| crystal | case | functional | energy of the quintet relative to the broken-symmetry singlet [kJ/mol] |
|---|---|---|---|
| gaseous Ni(iPr-dad)2 | iPr-dad: 1,4-diisopropyl-1,4-diazabutadiene | ωB97M(2)//PBE0-D3(BJ) | 74.4 |